Simulation summary

PBEsol gives Sn2PbSi2Ge5 (C2) an average nearest-neighbor distance around Si (CN = 4) of 2.416 Å and an average nearest-neighbor distance around Pb (CN = 4) of 2.708 Å.
PBEsol gives aluminum-site zinc in GaAlN2 (P3m1) (11.1% Zn doping) (remark: doubtful: the moment doesn't fit the electron count, so bands are partly filled on this k-mesh) a total magnetic moment per cell of 0.706 Bohr magnetons and a largest single-site spin moment (m_max) of 0.066 Bohr magnetons.
PBE predicts that a neutral aluminum antisite on the molybdenum site in NbMoAl10 (R-3) (cell size N_atoms = 48) has an average outward breathing displacement of the defect's nearest neighbours of 0.059 Å and a largest atomic shift in the host crystal of 0.101 Å.
PBEsol predicts that the GeSiN2O (001) surface (P2_1) (19.2 Å slab) has an average distance from each atom to its closest neighbor of 1.699 Å, a film thickness t from the outermost nuclear positions of 17.57 Å and a minimum interatomic distance of 1.633 Å.
PBEsol predicts that the B2 LuAu (110) surface (Pm-3m) (7.4 Å slab) (remark: doubtful) has a density of states within about 0.2 eV of the Fermi energy of 0.706 states/eV per atom.
PBE predicts that Ru2CoNiSi8 (C2/m) has a ΔH_f of -0.37 eV atom⁻¹.
PET-MAD-S 1.6 (machine-learned potential) gives the Pb3Se2Te (010) surface (P2_1/m) (8.8 Å slab) a surface energy σ of 0.27 J/m2.
PET-MAD-S 1.6 (machine-learned potential) predicts that the HfZr2TiO8 (010) surface (Cmmm) (10.3 Å slab) has a surface energy σ of 1.20 J/m2.
PBEsol gives tellurium-site iodine (next to 1 Ag, 1 Al and 2 Cd) in AgCd2AlTe4 (Pmm2) (1 of 16 replaced) a density of states within about 0.4 eV of the Fermi energy of 0.089 states/eV per atom.
PBE gives neutral carbon in an interstitial position in Ti5Se4 (I4/m) (27-atom host supercell, Ti-rich regime) an energy of formation of 1.50 eV.
PBEsol predicts that germanium-site phosphorus (site 2 of 5) in Ge9Si (I-4m2) (1 of 27 replaced) has a substitutional energy of 0.54 eV.
WC predicts that a (111)-oriented slab of PtSn2 (about 11 Å thick, with indium in place of the outermost tin) has a density of states within about 0.2 eV of the Fermi energy of 0.445 states/eV per atom.
HSE06 predicts that the SnGe2S3 (11-20) surface (P3m1) (3.8 Å slab) has a calculated lowest direct bandgap of 2.003 eV.
r²SCAN+rVV10 gives a sheet of graphite (C) (P63/mmc) (1 layer) (remark: doubtful: differences from other cells or methods may come from unequal k-meshes, smearings or other settings; without LO-TO splitting) an ω_max(Γ) of 1599 cm-1.
r²SCAN+rVV10 predicts that ZrSnS2Se2 (P2/m) (remark: doubtful) has a density of states within about 0.2 eV of the Fermi energy of 0.093 states/eV per atom.
MACE-MPA-0 (machine-learned potential) gives a neutral tin-site vacancy (site 1 of 2) in Sn3N4 (P31c) (28-atom host supercell, N-rich regime) an energy of formation of 7.71 eV.